tetragonal intermetallic Ti4PtZn (No. 123) | rMS-RPBEl | density of states within about 0.2 eV of the Fermi energy 0.676 states/eV per atom
cubic intermetallic WCr (No. 221), (110) face, film thickness 8.5 Å | LDA (remark: doubtful: it includes the strain energy of another functional's geometry) | surface energy 3.65 J/m^2
tetragonal intermetallic CoNiCu3 (No. 107) | PET-OMat-S (machine-learned potential) | bulk modulus 161 GPa
Hf3N4 (C2/m), (001) surface, 5.4 Å film | r2SCAN+rVV10 | valence band maximum below the vacuum level 5.15 eV
orthorhombic WNiSi (tungsten nickel silicide) (No. 62) | SevenNet-l3i5 (machine-learned potential) | atomic volume 12.9 Å^3/atom
tetragonal intermetallic RuNiCuAl2 (No. 107), (100) face, film thickness 4.4 Å | SevenNet-0 (machine-learned potential) | surface energy 2.08 J/m^2
MnNi5 (P-62m), (10-10) surface, 11.1 Å film | PET-OMat-S (machine-learned potential) | surface energy 2.46 J/m^2
rhombohedral Ca4HfNb3N8 (calcium hafnium niobium nitride) (No. 166) | PBEsol | density of states within about 0.4 eV of the Fermi energy 0.294 states/eV per atom
alpha-cristobalite SiO2 (P41212), C substituting for O, 12.5% C | DD-r2SCANH | theoretical max. energy gap near E_F 7.282 eV | theoretical HOMO-LUMO energy gap ΔE_HL 7.282 eV | net spin magnetisation per cell 2 μ_B | highest spin moment of any atom 0.885 μ_B [lab value: undoped SiO2 (amorphous, fused silica): band gap = 8.9 eV]
Sr11LuO24 (Amm2) | PBEsol | cell parameter a 9.610 Å | unit-cell edge length b 15.58 Å | length of lattice vector c 8.020 Å
tetragonal intermetallic FeCoNi (No. 123), (110) face, film thickness 5.2 Å | PBEsol | theoretical band gap 0.00 eV
monoclinic NaYO2 (sodium yttrium oxide) (No. 15), neutral Li_i defect, supercell of 32 atoms | r2SCAN | theoretical max. energy gap near E_F 4.892 eV | theoretical HOMO-LUMO energy gap ΔE_HL 0.000 eV
ClS3Se8Zr6, sheet, well-separated dopants | r2SCAN (remark: doubtful) | pair binding energy (negative = bound) 0.282 eV
Zr3NbO (R-3m), N substituting for O, 1 in 7 | HSE06 | density of states within about 0.4 eV of the Fermi energy 0.504 states/eV per atom
tetragonal intermetallic Fe4Pt (No. 87) | r2SCAN | formation energy -0.17 eV/atom
Nb2VMo (Fm-3m), neutral Mo-on-V antisite, 32-atom cell, from the pure elements | SevenNet-0 (machine-learned potential) | E_f -0.62 eV